First-principles data

Al₃Cu₂Ni in Fmm2 by SevenNet-l3i5 (machine-learned potential) (remark: doubtful: it relaxed to a cell whose proportions differ from the given one's by over 8%) => lowest q = 0 optical phonon frequency ν_opt (minus sign if imaginary) 34.02 1/cm